Computed values

Calculations on K$_2$BiAsSnS$_6$ [P3, #143] (+1% (0001) biaxial strain) with DFT-r2SCAN yield a calculated band gap of 1.4 eV.
Calculations on SnAgAu$_4$La$_2$ [R$\bar{3}$m, #166] with DFT-PBE yield a calculated band gap of 0.0 eV.
With DFT-PBEsol, we obtain for HfRuTi2O8 [P2] (on the lattice of HfZrTi2O8) a calculated band gap of 0.0 eV.
With DFT-HSE06, we obtain for In$_2$SrAs$_2$ [P6$_3$/mmc, #194] a calculated band gap of 0.2 eV.
With GLLB-SC, we obtain for Al4Sb3P [P-43m] a calculated band gap of 1.7 eV.
With GW (G₀W₀@PBE), we obtain for wurtzite MgTe (-1.5% (0001) biaxial strain) a calculated band gap of 3.6 eV. As measured, unstrained MgTe (β, wurtzite, P63mc) has a band gap of 3.49 eV (direct).
Calculations on cubic TiBaO$_3$ (-2.4% strain along the [110] axis, no transverse cell relaxation) with DFT-r2SCAN yield a calculated band gap of 2.1 eV. Experimentally, unstrained TiBaO3 (Pm-3m) has a band gap of 3.41 eV (thermal gap from high-temperature equilibrium conductivity (above 600 C), conductivity minimum vs PO2).
With DFT (LDA), we obtain for InS [C2/m, #12] (+3% (010) biaxial strain, out-of-plane dimension fixed) a calculated band gap of 0.5 eV. Experiment gives unstrained InS (β, orthorhombic, Pnnm) a band gap of 2.07 eV (indirect).
Calculations on cubic SrTiO3 [Pm-3m] (+3% uniaxial strain along [111]) with GW (G₀W₀@PBE) yield a calculated band gap of 3.1 eV. Experiment gives unstrained SrTiO3 (perovskite, Pm-3m) a band gap of 3.1 eV (indirect).
With HSE06@PBE, we obtain for NaLaZr2O6 [Imm2] a calculated band gap of 5.6 eV.
Calculations on Mo$_3$WO$_{12}$ [Pm, #6] with DFT (LDA) yield a calculated band gap of 1.4 eV.
With DFT-HSE06, we obtain for Ti$_3$ZrO$_8$ [Immm, #71] a calculated band gap of 3.4 eV.